Calculated properties

formula  space group  case  method  calculated E_g [eV]
InGa₃Se₃S  P3m1, trigonal  +1.5% [11̄00] uniaxial strain  r2SCAN+rVV10  1.0